With r²SCAN, we obtain for scandium-doped bulk AlN in the graphite-like hexagonal phase (sheets held planar, 25% total doping on a cation basis, alternating doped and undoped sheets) (Al36Sc12N48 supercell, cell shape and volume relaxed to zero stress) (remark: not checked against measurements) a total energy relative to the wurtzite structure of 141.5 meV per formula unit.
With HSE06 on r2SCAN+rVV10 geometries, we obtain for Al-substituted Ga0.75Sc0.25N in the layered hexagonal phase, kept flat, with Al at 25% cation-site occupancy (σ = 0, single SQS configuration, Ga24Sc12Al12N48) (remark: not checked against measurements) a total energy relative to the wurtzite structure of 228.3 meV per formula unit.
With HSE06 on r2SCAN+rVV10 geometries, we obtain for Ga0.75Sc0.25N in the NaCl (B1) structure containing 16.7% gadolinium on the metal sites (σ = 0, single SQS configuration, Ga28Sc12Gd8N48) (remark: the same calculation in r2SCAN+rVV10 missed its lab check) a total energy relative to the wurtzite structure of 360.1 meV per formula unit.
Calculations on Cd-substituted ZnO in the layered hexagonal phase, kept flat, with Cd at 41.7% cation-site occupancy (σ = 0, single SQS configuration, Zn28Cd20O48) with DFT-LDA (remark: not checked against measurements) yield a total energy relative to the wurtzite structure of 88.7 meV per formula unit.
Calculations on layered hexagonal (held flat) AlN with Ge on 6.25% of the cation sites and compensating vacancies on 2.08% of the cation sites (stress-free, one quasi-random Al44Ge3N48 cell) with GGA-PBEsol (remark: not checked against measurements) yield a total energy relative to the wurtzite structure of 189.9 meV per formula unit.
Calculations on Ti-doped layered hexagonal Zn0.67Mg0.33O with charge-compensating cation vacancies (Ti on 2.08%, vacancies on 2.08% of cation sites), layers held flat (σ = 0, single SQS configuration, Zn30Mg16TiO48) with r2SCAN+rVV10 (remark: not checked against measurements) yield a total energy relative to the wurtzite structure of 16.0 meV per formula unit.
With HSE06 on r2SCAN+rVV10 geometries, we obtain for zincblende Al0.67Sc0.33N with 50% Ga cation substitution (σ = 0, single SQS configuration, Ga24Sc16Al8N48) (remark: not checked against measurements) a total energy relative to the wurtzite structure of 72.8 meV per formula unit.
With HSE06 on r2SCAN+rVV10 geometries, we obtain for GaN in the zinc blende structure with compensating vacancy concentrations of 2.08% on the cation sublattice and 2.08% on the nitrogen sublattice (Ga47N47 supercell, cell shape and volume relaxed to zero stress) (remark: not checked against measurements; a structure wasn't relaxed in its final electronic state; sensitive to the k-mesh or electronic state) a total energy relative to the wurtzite structure of 29.4 meV per formula unit.
With HSE06 on r2SCAN+rVV10 geometries, we obtain for layered hexagonal (held flat) AlN with Mg on 25% of the cation sites and Zr on 25% of the cation sites (stress-free, one quasi-random Al24Mg12Zr12N48 cell) (remark: not checked against measurements) a total energy relative to the wurtzite structure of 39.8 meV per formula unit.
Calculations on Zn-doped GaN in the planar-constrained layered hexagonal phase (6.25% cation substitution, compensating vacancies at 2.08% of N sites) (σ = 0, single SQS configuration, Ga45Zn3N47) with r2SCAN+rVV10 (remark: not checked against measurements) yield a total energy relative to the wurtzite structure of 442.8 meV per formula unit.
Calculations on Be-substituted ZnO in the layered hexagonal phase, kept flat, with Be at 50% cation-site occupancy (σ = 0, single SQS configuration, Zn24Be24O48) with HSE06 on r2SCAN+rVV10 geometries (remark: not checked against measurements) yield a total energy relative to the wurtzite structure of 208.1 meV per formula unit.
With DFT-LDA, we obtain for zincblende GaN with 37.5% Sc cation substitution (σ = 0, single SQS configuration, Ga30Sc18N48) (remark: not checked against measurements) a total energy relative to the wurtzite structure of 62.1 meV per formula unit.
With r2SCAN+rVV10, we obtain for rock salt GaN with Lu on 8.33% of the cation sites (stress-free, one quasi-random Ga44Lu4N48 cell) (remark: this method missed its lab check) a total energy relative to the wurtzite structure of 747.1 meV per formula unit.
Calculations on sphalerite-type Al0.75Sc0.25N with 12.5% Ca occupancy of the cation sites and a compensating vacancy fraction of 4.17% on the N sites (σ = 0, single SQS configuration, Al30Sc12Ca6N46) with HSE06 on r2SCAN+rVV10 geometries (remark: not checked against measurements) yield a total energy relative to the wurtzite structure of 125.4 meV per formula unit.
With r2SCAN+rVV10, we obtain for Al0.83Sc0.17N in the NaCl (B1) structure containing 12.5% lutetium on the metal sites (σ = 0, single SQS configuration, Al34Sc8Lu6N48) (remark: this method missed its lab check) a total energy relative to the wurtzite structure of 194.5 meV per formula unit.
With DFT-LDA, we obtain for zincblende AlN with 2.08% B cation substitution (σ = 0, single SQS configuration, Al47BN48) (remark: not checked against measurements) a total energy relative to the wurtzite structure of 44.2 meV per formula unit.